AlGa2InSb4 (No. 82); PET-OMAD-S (machine-learned potential); c44: 33.05 GPa; isotropic Poisson ratio (VRH): 0.276; calculated Vickers hardness (empirical relation): 3.758 GPa; polycrystalline longitudinal sound velocity: 3.894 km s⁻¹; S-wave velocity of the polycrystalline material: 2.167 km s⁻¹; θD from elastic constants: 231.0 K
NiAuCu2 (R3m); EAM (force field); c44: 29.38 GPa; isotropic Poisson ratio (VRH): 0.400; polycrystalline longitudinal sound velocity: 3.713 km s⁻¹; S-wave velocity of the polycrystalline material: 1.516 km s⁻¹; θD from elastic constants: 215.7 K
VFeF6 (R-3); MACE-MPA-0 (machine-learned potential); c44: 16.86 GPa; isotropic Poisson ratio (VRH): 0.157; polycrystalline longitudinal sound velocity: 4.430 km s⁻¹; S-wave velocity of the polycrystalline material: 2.827 km s⁻¹; θD from elastic constants: 375.0 K
AlCsSi (No. 187); PET-MAD-S 1.6 (machine-learned potential); c44: 13.99 GPa; isotropic Poisson ratio (VRH): 0.215; polycrystalline longitudinal sound velocity: 4.537 km s⁻¹; S-wave velocity of the polycrystalline material: 2.732 km s⁻¹; θD from elastic constants: 282.2 K
SrOs2O6 (P-31m); DFT (PBEsol); c44: 37.98 GPa; isotropic Poisson ratio (VRH): 0.341; polycrystalline longitudinal sound velocity: 4.413 km s⁻¹; S-wave velocity of the polycrystalline material: 2.168 km s⁻¹; θD from elastic constants: 302.6 K
B5N4Sb (I-4); PET-MAD-S 1.6+D3(BJ) (machine-learned potential); c44: 216.5 GPa; isotropic Poisson ratio (VRH): 0.177; calculated Vickers hardness (empirical relation): 25.02 GPa; polycrystalline longitudinal sound velocity: 9.374 km s⁻¹; S-wave velocity of the polycrystalline material: 5.874 km s⁻¹; θD from elastic constants: 962.3 K
N2NbTa3 (No. 156); PET-OMat-S (machine-learned potential); c44: 71.70 GPa; isotropic Poisson ratio (VRH): 0.352; polycrystalline longitudinal sound velocity: 5.107 km s⁻¹; S-wave velocity of the polycrystalline material: 2.438 km s⁻¹; θD from elastic constants: 341.7 K
Mg2SrY (No. 225); DFT-LDA; c44: 29.77 GPa; isotropic Poisson ratio (VRH): 0.281; polycrystalline longitudinal sound velocity: 4.145 km s⁻¹; S-wave velocity of the polycrystalline material: 2.288 km s⁻¹; θD from elastic constants: 246.7 K
Hf3TiC2Si2 (P3m1); PET-OMat-S (machine-learned potential); c44: 119.6 GPa; isotropic Poisson ratio (VRH): 0.247; polycrystalline longitudinal sound velocity: 5.592 km s⁻¹; S-wave velocity of the polycrystalline material: 3.239 km s⁻¹; θD from elastic constants: 433.9 K
AgCuHf2 (No. 99); PET-MAD-S 1.6 (machine-learned potential); c44: 76.23 GPa; isotropic Poisson ratio (VRH): 0.313; polycrystalline longitudinal sound velocity: 3.968 km s⁻¹; S-wave velocity of the polycrystalline material: 2.070 km s⁻¹; θD from elastic constants: 262.9 K
Fe2WZr (No. 123); EAM (force field); c44: 101.1 GPa; isotropic Poisson ratio (VRH): 0.302; polycrystalline longitudinal sound velocity: 5.201 km s⁻¹; S-wave velocity of the polycrystalline material: 2.769 km s⁻¹; θD from elastic constants: 379.0 K
Mg4ZnO5 (R-3m); MACE-MPA-0 (machine-learned potential); c44: 78.34 GPa; isotropic Poisson ratio (VRH): 0.244; polycrystalline longitudinal sound velocity: 8.217 km s⁻¹; S-wave velocity of the polycrystalline material: 4.783 km s⁻¹; θD from elastic constants: 739.4 K
Hf2PZr2 (No. 164); SevenNet-l3i5 (machine-learned potential); c44: 43.88 GPa; isotropic Poisson ratio (VRH): 0.373; polycrystalline longitudinal sound velocity: 4.172 km s⁻¹; S-wave velocity of the polycrystalline material: 1.878 km s⁻¹; θD from elastic constants: 224.9 K
Ag2CdO4 (No. 88); PET-OMat-S+D3(BJ) (machine-learned potential); c44: 40.01 GPa; isotropic Poisson ratio (VRH): 0.332; polycrystalline longitudinal sound velocity: 4.763 km s⁻¹; S-wave velocity of the polycrystalline material: 2.388 km s⁻¹; θD from elastic constants: 343.2 K
Ni3SiZn2 (No. 166); PET-OMat-S (machine-learned potential); c44: 65.80 GPa; isotropic Poisson ratio (VRH): 0.303; polycrystalline longitudinal sound velocity: 5.661 km s⁻¹; S-wave velocity of the polycrystalline material: 3.008 km s⁻¹; θD from elastic constants: 432.6 K
Cd5HgTe6 (No. 156); Stillinger-Weber (force field); c44: 17.17 GPa; isotropic Poisson ratio (VRH): 0.306; polycrystalline longitudinal sound velocity: 3.299 km s⁻¹; S-wave velocity of the polycrystalline material: 1.743 km s⁻¹; θD from elastic constants: 179.2 K
Mo4Nb3W (No. 123); MACE-MPA-0 (machine-learned potential); c44: 59.30 GPa; isotropic Poisson ratio (VRH): 0.351; polycrystalline longitudinal sound velocity: 6.172 km s⁻¹; S-wave velocity of the polycrystalline material: 2.953 km s⁻¹; θD from elastic constants: 387.3 K
Se2Sr3Te (No. 164); PET-OMAD-S (machine-learned potential); c44: 33.85 GPa; isotropic Poisson ratio (VRH): 0.239; polycrystalline longitudinal sound velocity: 3.950 km s⁻¹; S-wave velocity of the polycrystalline material: 2.313 km s⁻¹; θD from elastic constants: 241.2 K
O6Sc2SrZr (No. 164); PET-OMat-S (machine-learned potential); c44: 52.54 GPa; isotropic Poisson ratio (VRH): 0.338; polycrystalline longitudinal sound velocity: 6.852 km s⁻¹; S-wave velocity of the polycrystalline material: 3.388 km s⁻¹; θD from elastic constants: 470.5 K
In2LaMgZn (No. 107); SevenNet-0 (machine-learned potential); c44: 15.58 GPa; isotropic Poisson ratio (VRH): 0.375; polycrystalline longitudinal sound velocity: 3.368 km s⁻¹; S-wave velocity of the polycrystalline material: 1.507 km s⁻¹; θD from elastic constants: 173.1 K
defect chalcopyrite CdGa2S4 (No. 82); PET-OMAD-S (machine-learned potential); c44: 32.28 GPa; isotropic Poisson ratio (VRH): 0.262; polycrystalline longitudinal sound velocity: 4.147 km s⁻¹; S-wave velocity of the polycrystalline material: 2.354 km s⁻¹; θD from elastic constants: 277.2 K; vs measured: CdGa2S4 (phase not stated): Debye temperature = 373 K (80 K, calorimetric, effective value from heat capacity at the stated temperature)
Cu2In2Ni2TiZr (No. 115); MACE-MPA-0 (machine-learned potential); c44: 83.47 GPa; isotropic Poisson ratio (VRH): 0.316; polycrystalline longitudinal sound velocity: 5.000 km s⁻¹; S-wave velocity of the polycrystalline material: 2.595 km s⁻¹; θD from elastic constants: 346.6 K
BeHgS4Zn2 (No. 160); MACE-MPA-0 (machine-learned potential); c44: 23.90 GPa; isotropic Poisson ratio (VRH): 0.319; polycrystalline longitudinal sound velocity: 4.627 km s⁻¹; S-wave velocity of the polycrystalline material: 2.384 km s⁻¹; θD from elastic constants: 291.5 K
Hf3Cu2Zn (P4/mmm); PET-OMat-S (machine-learned potential); c44: 53.30 GPa; isotropic Poisson ratio (VRH): 0.377; polycrystalline longitudinal sound velocity: 3.731 km s⁻¹; S-wave velocity of the polycrystalline material: 1.659 km s⁻¹; θD from elastic constants: 215.6 K
AgPdZn2 (P4/mmm); PET-OMAD-S (machine-learned potential) (remark: doubtful: it relaxed to a cell whose proportions differ from the given one's by over 8%); c44: 70.63 GPa; isotropic Poisson ratio (VRH): 0.382; polycrystalline longitudinal sound velocity: 4.217 km s⁻¹; S-wave velocity of the polycrystalline material: 1.842 km s⁻¹; θD from elastic constants: 254.9 K
As2HfLa (No. 166); MACE-MPA-0 (machine-learned potential); c44: 76.67 GPa; isotropic Poisson ratio (VRH): 0.242; polycrystalline longitudinal sound velocity: 4.497 km s⁻¹; S-wave velocity of the polycrystalline material: 2.625 km s⁻¹; θD from elastic constants: 300.8 K
CuLiPt2 (No. 225); HSEsol; c44: 102.4 GPa; isotropic Poisson ratio (VRH): 0.388
La2O6PtZn (No. 148); PET-OMat-S (machine-learned potential); c44: 50.09 GPa; isotropic Poisson ratio (VRH): 0.358; polycrystalline longitudinal sound velocity: 5.071 km s⁻¹; S-wave velocity of the polycrystalline material: 2.385 km s⁻¹; θD from elastic constants: 341.1 K
YZrSnC (P-3m1); PET-OMat-S (machine-learned potential); c44: 56.69 GPa; isotropic Poisson ratio (VRH): 0.244; polycrystalline longitudinal sound velocity: 5.153 km s⁻¹; S-wave velocity of the polycrystalline material: 3.000 km s⁻¹; θD from elastic constants: 363.9 K
HfMg2Pt3 (No. 123); MACE-MPA-0 (machine-learned potential); c44: 56.68 GPa; isotropic Poisson ratio (VRH): 0.368
CdMgN2Rh2 (No. 123); PET-OMAD-S (machine-learned potential); c44: 46.64 GPa; isotropic Poisson ratio (VRH): 0.370; polycrystalline longitudinal sound velocity: 5.137 km s⁻¹; S-wave velocity of the polycrystalline material: 2.333 km s⁻¹; θD from elastic constants: 332.2 K
AsB3PSb (No. 156); PET-MAD-S 1.6 (machine-learned potential); c44: 98.89 GPa; isotropic Poisson ratio (VRH): 0.179; calculated Vickers hardness (empirical relation): 16.63 GPa; polycrystalline longitudinal sound velocity: 7.504 km s⁻¹; S-wave velocity of the polycrystalline material: 4.693 km s⁻¹; θD from elastic constants: 632.7 K